the reaction Ru(PhEt)(chd)* → Ru(cyclo[CH2CHCHCHCHCH])(PhEt)* + H* on Ru(10-15) precovered with 5.9 O per nm², 1.69 nm² cell, PhEt: ethylbenzene, chd: 1,3-cyclohexadiene / harmonic transition-state theory on r2SCAN+rVV10//rev-vdW-DF2 (remark: the same calculation in rev-vdW-DF2 missed its lab check on clean surfaces' barriers; a bond is so stretched that an adsorbate may be little more than its pieces; the layer rearranges into a higher form than its reference, and a lower one may exist; the search may have missed a lower arrangement of the layer; may be too fast, as any rise to the separated fragments isn't counted) / log10 of the forward rate constant in s⁻¹ (200 °C): 10.8 / log10 of the forward rate constant in s⁻¹ (300 °C): 11.1 / log10 of the forward rate constant in s⁻¹ (400 °C): 11.4